First-principles data

| crystal | case | method | remark | result |
|---|---|---|---|---|
| reaction (Cp)* → CHCHCHCHCH* on Al-terminated NiAl(100) | - | RPBE//rev-vdW-DF2 | - | activation barrier from the adsorbed reactant 1.61 eV |
| fragmentation of adsorbed SiI₂CH₃ into CH₃ and SiI₂ adspecies on Si-terminated Mo₅Si₃(110) | - | r2SCAN+rVV10//rev-vdW-DF2 | the same calculation in rev-vdW-DF2 missed its lab check | activation barrier from the adsorbed reactant 1.20 eV |
| adsorbed Ni(CO)₄ splitting into adsorbed Ni(CO)₃ and adsorbed CO on the Si-terminated (111) facet of NiSi₂, precovered with 5.2 CO nm⁻² | 1.15 nm² cell | optB88-vdW//rev-vdW-DF2 | the same calculation in rev-vdW-DF2 missed its lab check on clean surfaces' barriers; the surface itself rearranges | activation barrier from the adsorbed reactant 0.53 eV; energy of the transition state less that on the clean surface, both relative to the gas -0.17 eV |
| fragmentation of adsorbed CH₃N(CH₃)CH₂CH₂ into N(CH₃)₂ and C₂H₄ adspecies on Al-terminated Ni₂Al₃(10-11) | - | RPBE//rev-vdW-DF2 | - | activation barrier from the adsorbed reactant 1.14 eV |
| the reaction CH3CH(CH3)OH* → CH3C(CH3)OH* + H* on Mo(110) precovered with 5.3 Br per nm² | 1.12 nm² cell | rev-vdW-DF2 | this method missed its lab check on clean surfaces' barriers; the layer rearranges into a higher form than its reference, and a lower one may exist | activation barrier from the adsorbed reactant 1.31 eV; energy of the transition state relative to the gas-phase reactant 0.55 eV; energy of the transition state less that on the clean surface, both relative to the gas 0.69 eV |
| the reaction SiBrCH3* → SiCH3* + Br* on Si/Ti-terminated C54-TiSi2(131) (axes a < b < c) | - | rev-vdW-DF2 | this method missed its lab check | activation barrier from the adsorbed reactant 0.05 eV |
| the reaction CHCHC* → C2H2* + C* on Rh(100) | - | rev-vdW-DF2 | this method missed its lab check | activation barrier from the adsorbed reactant 0.28 eV |
| *CH₃CH(CH₃)O → *CH₃CH(CH₂)O + *H on the Si/Ti-terminated Ti₅Si₃(0001) facet | - | optB88-vdW//rev-vdW-DF2 | the same calculation in rev-vdW-DF2 missed its lab check; the program warned about an electronic state; further bonds break past the saddle | activation barrier from the adsorbed reactant 1.05 eV |